Calculated properties

formula, symmetry, case, functional, remark, mean atomic volume [Å^3/atom]
hexagonal BaPtGa, P63/mmc, -, r²SCAN, -, 27
Hg2Zn3S2Te3, R3m, -, HSE06, -, 28
orthorhombic InGaAl2Sb4, Amm2, -, PET-MAD-S 1.6 (machine-learned potential), -, 31
cubic LaYCuZn, F-43m, -, MS2, -, 23
LiCdPTe4, I-4, -2.4% uniaxial strain along [110], HSE12, -, 34
Hf3Ga5, Pmmm, -, vdW-DF3-opt1, -, 17
tetragonal Cu4As, I4/m, -, PET-OMAD-S (machine-learned potential), -, 12
cubic FeIr7, Fm-3m, under 5 GPa pressure, HISS, not the ground state, 14